| Formula | System | Theory | Remark | Mean adsorption energy per H atom (H taken from gaseous ½ H2, negative if exothermic) [eV] |
|---|---|---|---|---|
| layer of H adatoms on Ru(10-11) | H areal density 10.6 atoms nm⁻² | r²SCAN+rVV10 on rescaled rev-vdW-DF2 geometries | the same calculation in rev-vdW-DF2 missed its lab check on pure metals | -0.70 |